Calculated properties

We ran HSE06-D3(BJ)//r2SCAN+rVV10 on the reaction O-H* + InCl3 → O-InCl2* + HCl (first ligand exchange) on a-InGaZnO4 at a surface coverage of 6.9 OH/nm² (1.16 nm² surface cell) (remark: r2SCAN+rVV10 missed its lab check on barriers; a lower path may exist; one patch of a glass that a learned potential made) and found that its activation barrier (from the adsorbed state) is 1.30 eV, its transition-state energy (relative to the separated reactants) is -0.93 eV, its reverse barrier (from the adsorbed products) is 0.05 eV and its overall barrier (largest rise from any state to a later one, desorption included) is 1.59 eV.